Compound	Space group	Functional	net magnetic moment μ [μB per atom]
PtGaAl	R-3m	DFT-r2SCAN	0.00